DFT results

HSE06 on r²SCAN geometries predicts that an O atom (bonded to 2 Ga and 1 Zn; 3.68 Å from the defect) at interstitial H (charge +1; as a hydroxyl; nearest metals Ga at 2.3 Å, Zn at 2.4 Å, Zn at 2.8 Å, Ga at 3.0 Å and Ga at 3.3 Å) in amorphous Ga-Zn-O with Ga:Zn = 5:1 (remark: such values missed their lab check; a learned potential made the glass) has a quadrupole coupling C_Q of ¹⁷O of 4.77 MHz.
DFT-r2SCAN gives an O atom (bonded to 2 In and 1 Ga; to 2 In, 1 Ga and 1 Zn without the defect; 3.19 Å from the defect) at interstitial H (charge +1; as a hydroxyl; nearest metals In at 2.7 Å, In at 2.7 Å, In at 2.9 Å, Zn at 3.1 Å and In at 3.1 Å) in a-InGaZnO (In:Ga:Zn = 10:1:1) (remark: such values missed their lab check; a learned potential made the glass) a quadrupole coupling C_Q of ¹⁷O of 4.31 MHz and a field-gradient asymmetry η of 0.77.
HSE06 on r²SCAN geometries gives an O atom (bonded to 4 In; 1.97 Å from the defect) at an O vacancy holding one H (charge +1; as H on metal; the missing O was bonded to 3 In and 1 Zn; nearest metals In at 1.8 Å, In at 2.0 Å, Zn at 2.2 Å, In at 2.4 Å and In at 3.4 Å) in amorphous In-Zn oxide (In:Zn = 5:1) (remark: such values missed their lab check; a learned potential made the glass; includes a lasting rearrangement of the glass) a quadrupole coupling C_Q of ¹⁷O of 2.62 MHz.
HSE06 on r²SCAN geometries gives an O atom (bonded to 1 In and 2 Ga; 3.39 Å from the defect) at an O vacancy with one H 2.9 Å away (charge -1; as H on metal; the missing O was bonded to 1 In and 2 Ga; the metals nearest to the vacant site are Ga at 1.4 Å, Ga at 1.6 Å, In at 2.2 Å, Ga at 2.8 Å and Ga at 3.5 Å) in a-InGaZnO (In:Ga:Zn = 2:3:1) (remark: such values missed their lab check; a learned potential made the glass; metals trap two of the electrons, and in HSE06 such forms are almost never as stable as charge +1) a quadrupole coupling C_Q of ¹⁷O of 5.32 MHz.
LAK on r²SCAN geometries predicts that an O atom (neighbours Zn at 1.94 Å (which has 4 O), Zn at 2.00 Å (4 O), In at 2.11 Å (4 O), In at 2.11 Å (6 O); 2.87 Å from the defect) at an O vacancy holding two H (charge 0; as two H on metals; the missing O was bonded to 1 In and 2 Zn; nearest metals Zn at 1.9 Å, In at 2.1 Å, Zn at 2.1 Å, Zn at 2.8 Å and Zn at 3.0 Å) in a-InGaZnO (In:Ga:Zn = 5:1:6) (remark: such values missed their lab check; a learned potential made the glass; includes a lasting rearrangement of the glass) has a quadrupole coupling C_Q of ¹⁷O of -2.56 MHz and a field-gradient asymmetry η of 0.54.
HSE06 on r²SCAN geometries gives an O atom (bonded to 2 Ga and 1 Zn; to 2 Ga and 2 Zn without the defect; 2.78 Å from the defect) at an O vacancy (charge +2; the missing O was bonded to 2 Ga and 1 Zn; nearest metals Zn at 2.3 Å, Ga at 2.9 Å, Ga at 2.9 Å, Zn at 3.0 Å and Zn at 3.2 Å) in amorphous Ga-Zn-O with Ga:Zn = 1:5 (remark: such values missed their lab check; a learned potential made the glass; includes a lasting rearrangement of the glass) a quadrupole coupling C_Q of ¹⁷O of 6.15 MHz.
DFT-r2SCAN gives an O atom (bonded to 3 Ga; 3.14 Å from the defect) at interstitial H (charge -1; as H on metal; nearest metals Zn at 1.8 Å, In at 1.9 Å, Ga at 2.9 Å, Zn at 2.9 Å and In at 3.1 Å) in amorphous In-Ga-Zn oxide (In:Ga:Zn = 1:4:1) (remark: such values missed their lab check; a learned potential made the glass; usually not the lowest form at this charge) a quadrupole coupling C_Q of ¹⁷O of 4.19 MHz and a field-gradient asymmetry η of 0.81.
DFT-r2SCAN predicts that an O atom (bonded to 1 In and 2 Zn; 2.23 Å from the defect) at interstitial H (charge -1; as a hydroxyl; nearest metals Ga at 2.4 Å, Ga at 2.7 Å, Ga at 2.7 Å, Zn at 2.7 Å and Zn at 2.7 Å) in amorphous In-Ga-Zn oxide (In:Ga:Zn = 1:3:2) (remark: such values missed their lab check; a learned potential made the glass; metals trap two of the electrons, and in HSE06 such forms are almost never as stable as charge +1; includes a lasting rearrangement of the glass) has a quadrupole coupling C_Q of ¹⁷O of -2.31 MHz and a field-gradient asymmetry η of 0.32.
LAK on r²SCAN geometries gives an O atom (bonded to 1 Ga and 3 Zn; to 1 Ga and 2 Zn without the defect; 3.88 Å from the defect) at interstitial H (charge -1; as H on metal; nearest metals Ga at 1.6 Å, Zn at 1.7 Å, Zn at 2.8 Å, Ga at 3.1 Å and Zn at 3.4 Å) in amorphous Ga-Zn oxide (Ga:Zn = 1:2) (remark: such values missed their lab check; a learned potential made the glass; usually not the lowest form at this charge; includes a lasting rearrangement of the glass) a quadrupole coupling C_Q of ¹⁷O of -3.59 MHz.
DFT-r2SCAN gives an O atom (bonded to 4 Ga at 1.87 to 2.22 Å) in non-crystalline Ga$_{2}$O$_{3}$ (undefected host, quenched structure no. 8) (remark: such values missed their lab check; a learned potential made the glass) a quadrupole coupling C_Q of ¹⁷O of 4.15 MHz and a field-gradient asymmetry η of 0.27.
DFT-r2SCAN predicts that an O atom (bonded to 1 In, 1 Ga and 1 Zn; 3.48 Å from the defect) at an O vacancy holding one H (charge -1; as H on metal; the missing O was bonded to 2 Ga and 1 Zn; nearest metals Ga at 1.5 Å, Ga at 1.7 Å, Zn at 2.1 Å, Zn at 3.2 Å and Zn at 3.4 Å) in a-InGaZnO (In:Ga:Zn = 1:1:2) (remark: such values missed their lab check; a learned potential made the glass; metals trap two of the electrons, and in HSE06 such forms are almost never as stable as charge +1) has a quadrupole coupling C_Q of ¹⁷O of 4.53 MHz and a field-gradient asymmetry η of 0.49.
DFT-r2SCAN gives an O atom (bonded to 4 In; 3.51 Å from the defect) at an O vacancy (charge 0; the missing O was bonded to 2 In and 2 Ga; nearest metals Ga at 1.5 Å, Ga at 1.7 Å, In at 2.5 Å, In at 2.7 Å and In at 3.6 Å) in amorphous In-Ga-O with In:Ga = 3:1 (remark: such values missed their lab check; a learned potential made the glass) a quadrupole coupling C_Q of ¹⁷O of -1.61 MHz and a field-gradient asymmetry η of 0.31.
LAK on r²SCAN geometries predicts that an O atom (bonded to 3 In; 3.13 Å from the defect) at an O vacancy (charge +2; the missing O was bonded to 3 In; nearest metals In at 2.2 Å, In at 2.5 Å, In at 3.1 Å, Ga at 3.5 Å and In at 3.5 Å) in amorphous In-Ga-Zn oxide (In:Ga:Zn = 3:1:1) (remark: such values missed their lab check; a learned potential made the glass) has a quadrupole coupling C_Q of ¹⁷O of 2.77 MHz.
DFT-r2SCAN predicts that an O atom (bonded to 4 In at 2.12 to 2.26 Å) in a-InGaZnO (In:Ga:Zn = 2:1:3) (undefected host, quenched structure no. 7) (remark: such values missed their lab check; a learned potential made the glass) has a quadrupole coupling C_Q of ¹⁷O of 2.01 MHz and a field-gradient asymmetry η of 0.44.
LAK on r²SCAN geometries gives an O atom (bonded to 1 In and 2 Ga; 3.36 Å from the defect) at an O vacancy holding one H (charge -1; as H on metal; the missing O was bonded to 1 In and 2 Ga; nearest metals Ga at 1.6 Å, In at 1.7 Å, Ga at 2.1 Å, Ga at 3.2 Å and Ga at 3.8 Å) in amorphous In-Ga-O with In:Ga = 1:2 (remark: such values missed their lab check; a learned potential made the glass; metals trap two of the electrons, and in HSE06 such forms are almost never as stable as charge +1) a quadrupole coupling C_Q of ¹⁷O of 4.44 MHz.
HSE06 on r²SCAN geometries predicts that an O atom (neighbours In at 2.10 Å (which has 4 O), In at 2.11 Å (5 O), In at 2.17 Å (5 O); 1.89 Å from the defect) at an O vacancy (charge +2; the missing O was bonded to 2 In and 1 Zn; nearest metals In at 2.4 Å, Zn at 2.6 Å, In at 2.8 Å, In at 3.0 Å and In at 3.1 Å) in amorphous In-Zn-O with In:Zn = 2:1 (remark: such values missed their lab check; a learned potential made the glass) has a quadrupole coupling C_Q of ¹⁷O of 4.01 MHz and a field-gradient asymmetry η of 0.62.